Computed values

crystal, functional, length of the breaking Al-Br bond in the transition state [angstrom], "abs(ν_imag) at the TS, rigid slab [cm^-1]", transition-state net Bader charge of the adsorbate [e], E_ZPE(TS) − E_ZPE(IS) [eV]
AlBr2I* → AlBrI* + Br* step on Al-terminated D0₂₃-ZrAl3(110), rev-vdW-DF2, 2.94, 43, -1.34, -0.01